Simulation summary

Q: What does PBEsol give for LiZr2Nb2Ge2O (P4/nmm)?
A: The shear modulus is 38 GPa and the Young's modulus is 103 GPa.

Q: What does r²SCAN give for the Sc5CoGa2 (100) surface (Pbam)?
A: The work function is 2.99 eV.

Q: What does r²SCAN give for SrSm3Si4 (Cmcm)?
A: The density is 5.62 g/cm³, the energy above competing phases is 37 meV/atom and the states at Fermi level is 0.46 per eV per atom.

Q: What does HSEsol give for Mg7Be15In2Te24 (P1)?
A: The volume is 25.8 Å³/atom.

Task: estimate the r²SCAN result for Cu2FeGaO4 (P2/m).
Answer: volume 11.1 Å³/atom

Q: What does r²SCAN give for TiWN2 (R3m)?
A: The volume is 9.8 Å³/atom.

Task: estimate the r²SCAN result for K5NaIn2NHS5 (P1).
Answer: calculated band gap 2.44 eV

Task: estimate the r²SCAN result for Y2ScTiGe2 (Pccm).
Answer: density 5.20 g/cm³, energy above competing phases 25 meV/atom, cohesive energy 4.93 eV/atom and states at Fermi level 0.47 per eV per atom

Q: What does r²SCAN give for the (10-10) surface of SrCo2Al9 (P6/mmm) (no spin)?
A: The work function is 3.58 eV.

Q: What does r²SCAN give for Ac3Cu4Si4 (Immm)?
A: The shear modulus is 53 GPa and the Young's modulus is 133 GPa.

Q: What does r²SCAN give for the (110) surface of Ru2AlGe2 (I4/mmm)?
A: The surface energy is 0.97 J/m2.

Q: What does r²SCANh give for SrZn15S16 (Pm)?
A: The formation energy is -1.08 eV/atom.

Task: estimate the r²SCAN result for the zirconium monotelluride (0001) surface (P-6m2).
Answer: surface energy 1.37 J/m2

Task: estimate the r²SCAN result for Cr3SnC6SbTe2 (P21/m).
Answer: formation energy -0.08 eV/atom

Q: What does r²SCAN give for Mo16Co15Ga16 (I-43m)?
A: The shear modulus is 92 GPa and the Young's modulus is 238 GPa.

Q: What does HSE06 give for CuNb3F18 (R-3)?
A: The calculated band gap is 3.69 eV.

Q: What does r²SCAN+rVV10 give for CsKAgTeBr (Cmc2_1)?
A: The energy above competing phases is 36 meV/atom.

Task: estimate the r²SCAN+rVV10 result for Cu4TiS4 (I-42m).
Answer: net magnetic moment 0.00 μB/atom

Q: What does r²SCAN+rVV10 give for ErBiS3 (Pnma)?
A: The density is 6.44 g/cm³ and the energy above competing phases is 28 meV/atom.

Task: estimate the r²SCAN result for Zr3Pd5In (P4/nmm).
Answer: net magnetic moment 0.00 μB/atom

Q: What does r²SCAN give for the beta-distrontium silicate (001) surface (P2_1/c)?
A: The surface energy is 0.86 J/m2.

Task: estimate the r²SCAN+rVV10 result for the SiC2H3F3 (010) surface (Pma2).
Answer: surface energy 0.09 J/m2

Task: estimate the a search for hops corrected in HSE06 (with a learned potential, which alone relaxed some or all structures) result for Pt2ThO6 (P-31m) (ion: O, by: vacancy, directions: 1) (remark: here with no correction for the supercell's size).
Answer: migration barrier for O by vacancies along the easiest path, by HSE06 1.60 eV

Task: estimate the r²SCAN+rVV10 result for MnSn3O8 (P2_1/c).
Answer: largest atomic moment 2.49 μB, magnetisation 0.00 T and lead of parallel spins over the best other order -16 meV per magnetic atom